DFT results

Q: What does r2SCAN+DMFT at 600 K give for tetragonal TlBa2Cr2F11 (thallium barium chromium fluoride) (I4/mmm)?
A: The magnetic ions' share of the states at the poorer edge of that gap is 86 %.

Q: What does r2SCAN+DMFT at 600 K give for rhombohedral MgNi4O8 (magnesium nickel oxide) (R-3m)?
A: The magnetic ions' share of the states at the poorer edge of that gap is 0.00 %.

Task: estimate the PBEsol+DMFT at 600 K result for Er2V2O7 (Fd-3m) (remark: 4f levels left out).
Answer: magnetic ions' share of the states at the poorer edge of that gap 85 %

Q: What does PBEsol+DMFT at 600 K give for Fe2O(PO4) (C2/c)?
A: The magnetic ions' share of the states at the poorer edge of that gap is 54 %.

Task: estimate the PBEsol+DMFT at 600 K result for triclinic FeP4O11 (P-1).
Answer: magnetic ions' share of the states at the poorer edge of that gap 7 %

Q: What does PBEsol+DMFT at 600 K give for monoclinic Ba2CoSi2O7?
A: The magnetic ions' share of the states at the poorer edge of that gap is 74 %.

Task: estimate the PBEsol+DMFT at 600 K result for perovskite YVO3 (Pnma).
Answer: magnetic ions' share of the states at the poorer edge of that gap 84 %

Task: estimate the PBEsol+DMFT at 600 K result for cubic BaVO3.
Answer: magnetic ions' share of the states at the poorer edge of that gap 0.00 %

Task: estimate the r2SCAN+DMFT at 600 K result for Y2Ru2O7 pyrochlore.
Answer: magnetic ions' share of the states at the poorer edge of that gap 0.00 %

Task: estimate the PBEsol+DMFT at 600 K result for alpha-Fe2SiO4.
Answer: magnetic ions' share of the states at the poorer edge of that gap 0.00 %

Q: What does PBEsol+DMFT at 600 K give for Ba3Fe2O6 (Cmce) (double counting: following, bands: pbesol, kelvin: 600)?
A: The magnetic ions' share of the states at the poorer edge of that gap is 39 %.

Task: estimate the PBEsol+DMFT at 600 K result for tetragonal Zn3MnS4 (zinc manganese sulfide) (I-42m) (double counting: following, bands: pbesol, kelvin: 600).
Answer: magnetic ions' share of the states at the poorer edge of that gap 0.00 %

Q: What does PBEsol+DMFT at 600 K give for triclinic Ag5Cr2F12 (silver chromium fluoride) (P-1) (double counting: following, bands: pbesol, kelvin: 600)?
A: The magnetic ions' share of the states at the poorer edge of that gap is 0.00 %.

Q: What does PBEsol+DMFT at 600 K give for monoclinic MnF3 (manganese fluoride) (C2/c)?
A: The magnetic ions' share of the states at the poorer edge of that gap is 77 %.

Task: estimate the PBEsol+DMFT at 600 K result for monoclinic Mn2O(PO4) (C2/c).
Answer: magnetic ions' share of the states at the poorer edge of that gap 45 %

Q: What does r2SCAN+DMFT at 600 K give for trigonal Ni3AlO6 (nickel aluminum oxide) (P-3m1)?
A: The magnetic ions' share of the states at the poorer edge of that gap is 0.00 %.

Task: estimate the PBEsol+DMFT at 600 K result for monoclinic BaMnGaF7 (barium manganese gallium fluoride) (C2/c).
Answer: magnetic ions' share of the states at the poorer edge of that gap 1 %

Task: estimate the r2SCAN+DMFT at 600 K result for BaMgCrF7 (P21/c).
Answer: magnetic ions' share of the states at the poorer edge of that gap 87 %

Q: What does PBEsol+DMFT at 600 K give for BiCoO3 (Pnma)?
A: The magnetic ions' share of the states at the poorer edge of that gap is 47 %.

Task: estimate the r2SCAN+DMFT at 600 K result for cubic perovskite SrVO3.
Answer: magnetic ions' share of the states at the poorer edge of that gap 0.00 %

Task: estimate the PBEsol+DMFT at 600 K result for Ba3FeO5 (Pnma).
Answer: magnetic ions' share of the states at the poorer edge of that gap 41 %

Task: estimate the PBEsol+DMFT at 600 K result for FeAlO3 (R-3).
Answer: magnetic ions' share of the states at the poorer edge of that gap 48 %